Computed values

CaLa3Cd4Si4 (C2/m) by DFT-r2SCAN -> average distance d<sub>avg</sub> from La to the 12 nearest atoms 3.361 Å, average distance d<sub>avg</sub> from Ca to the 12 nearest atoms 3.367 Å